Computed values

CuP4, film with its surfaces parallel to the (010) planes, t ≈ 7 Å, outermost P atoms replaced with As by HSE06 hybrid DFT => computed band gap 0.00 eV
Cs2Li3Br5 in C2/m by r2SCAN0 => computed band gap 6.62 eV